Computed values

C40 TaSi2 (space group P6422) | r²SCAN | unit-cell parameter a: 4.780 Å | unit-cell edge length c: 6.554 Å [expt.: a = 4.78, c = 6.564 Å (hexagonal)]
MgTiPt6 (space group P4/mmm, no. 123), point defect Nb_Ti, 1 of 4 replaced | HSE | ΔE_sub: 0.57 eV
Ti5ZnSb2 (space group I4/mcm, no. 140), (101) slab, 4.6 Å slab | LDA (remark: doubtful: it includes the strain energy of another functional's geometry) | surface energy γ: 1.82 J/m^2
hexagonal MoTe2, point defect Se_Te, Se doping level: 6.25% | r2SCAN+rVV10 | unit-cell parameter a: 3.526 Å | unit-cell edge length c: 14.15 Å | ⟨d_NN⟩ (dopant site, 3-fold coordination): 2.548 Å | relative change in mean atomic volume: -1.101 %
IrPt4Ni7 (space group P-3m1), Co substituting for Ni (site 1 of 4), 14.3% Co | GGA-PBEsol | density of states within about 0.4 eV of the Fermi energy: 1.424 states/eV per atom | spin polarisation near the Fermi level: -41.99 % | total spin moment per cell: 6.027 μ_B | maximum atom-resolved spin moment: 1.892 μ_B
Pd6InBi2 (space group P-62m, no. 189) | GGA-PBEsol (remark: without LO-TO splitting) | highest optical phonon frequency at Γ: 192 cm⁻¹
CaAg2Ga2 (space group P4/nmm, no. 129), (100) slab, 4.3 Å slab | r²SCAN (remark: doubtful: it includes the strain energy of another functional's geometry) | surface energy γ: 0.90 J/m^2
WSnO4 (space group P213, no. 198), point defect In_Sn, 1 of 4 replaced | WC | total spin moment per cell: 1 μ_B | maximum atom-resolved spin moment: 0.282 μ_B
Al15SiP12As4 (space group Imm2) | HSE (remark: doubtful) | maximum atom-resolved spin moment: 0.000 μ_B
CaMgGe (space group Pnma, no. 62), (100) slab, 18.5 Å slab | LDA | calculated E_gap: 0.00 eV
Mg7TiH16 (space group Fm-3m, no. 225), point defect Mg_i^{0}, 24-site supercell | HSE (remark: doubtful) | spin polarisation near the Fermi level: -58.12 %
Pd8SbP2 (space group C2/m, no. 12), point defect Ag_Pd (site 3 of 3), Ag doping level: 12.5% | SCAN | density of states within about 0.4 eV of the Fermi energy: 0.361 states/eV per atom